Computed values

trigonal Zn5Se4S (P3m1, #156) by r2SCAN meta-GGA → n(Zn 3d) per atom summed over filled states 10, Zn 3d-band center vs. VBM (occupied states) -6.49 eV, n(Se 4p) per atom summed over filled states 5.2, Se 4p-band center vs. VBM (occupied states) -2.55 eV, n(S 3p) per atom summed over filled states 5.2, S 3p-band center vs. VBM (occupied states) -2.98 eV